Calculated properties

Crystal & Space group & System & Functional & Remark & Net moment [μB/atom] & experiment \\
\hline
FeCaO$_{2}$Cl & C2/m & - & HSE03 & not the ground state & 1.0 & - \\
iron metagermanate clinopyroxene(001) & C2/c & thickness t = 5.0 Å & r²SCAN & - & 0.8 & - \\
Cs2MoOBr5 & I4mm & (100) surface, 7.5 Å film & HISS & - & 0.1 & - \\
Fe5Si3 & Cmmm & - & r²SCAN & - & 0.5 & Fe5Si3 (D8_8 (Mn5Si3 type), P63/mcm): saturation moment per atom = 0.606 μB (0 K) \\
(10-11)-oriented Dy2AuAl6Si4 surface & R-3m, rhombohedral & slab thickness = 3.6 Å & GGA-PBEsol & not the ground state & 0.7 & - \\
rock-salt neptunium monotelluride & - & - & LDA & - & 2.2 & - \\
AlCo$_{3}$Sc$_{2}$ & - & slab model of the (10$\bar{1}$0) surface, approximately 9 Å thick, indexed in the ordered unit cell, with Ni on the outermost Co sites & LDA & - & 0.0 & - \\
Ga$_{2}$Fe$_{3}$(11$\bar{2}$0) & R$\bar{3}$m & thickness t = 4.0 Å & GGA-PBEsol & - & 1.4 & - \\
SrMnZrN3 & P21/m & (010) surface, 9.9 Å film & GGA-PBEsol & doubtful & 0.1 & - \\
AlCuAuMn(110) & F$\bar{4}$3m & thickness t = 8.6 Å & TASK & - & 1.1 & - \\
Sn$_{2}$CuCo(11$\bar{2}$0) & P$\bar{6}$m2 & thickness t = 8.0 Å & HSE12s & - & 0.5 & - \\
VO & P4/nmm & (001) surface, 4.5 Å film & mBEEF & - & 1.4 & - \\
Cr$_{2}$As(001) & P4/nmm & thickness t = 6.2 Å & TASK & - & 1.7 & - \\
Fe3Ga & - & (10-10) film, about 13 Å thick, with Co for the outermost Fe & r²SCAN & - & 1.8 & - \\
Co2Ag2Cu & R3m & (11-20) surface, 4.0 Å film & GGA-PBEsol & - & 0.7 & - \\
GaCo$_{3}$ & - & slab model of the (100) surface, around 7 angstroms thick, outermost gallium swapped out for tin & GGA-PBEsol & - & 1.0 & - \\
YS & - & (001) film, about 11 Å thick, with Mn for the outermost Y & HSE & - & 1.1 & - \\
Fe$_{4}$YGe$_{2}$ & - & slab model of the (100) surface, around 7 angstroms thick, outermost germanium swapped out for tin & GGA-PBEsol & - & 0.7 & - \\
LaCu2F6 & C2/m & (110) surface, 14.7 Å film & HSE & - & 0.1 & - \\
Co3PdNi2 & P4/mmm & (110) surface, 3.5 Å film & r²SCAN & - & 1.3 & - \\
rubidium hexafluororuthenate(V) & - & slab model of the (11$\bar{2}$0) surface, around 8 angstroms thick, outermost fluorine swapped out for bromine & GGA-PBEsol & - & 0.4 & - \\
NiPt$_{3}$(11$\bar{2}$0) & R$\bar{3}$m & thickness t = 6.8 Å & HSE03 & - & 0.4 & - \\
gadolinium chromite(100) & Pnma & thickness t = 11.0 Å & rMS-RPBEl & not the ground state & 2.0 & - \\
manganese(II) bromide & P6$_{3}$mc & - & EV93 & - & 1.7 & - \\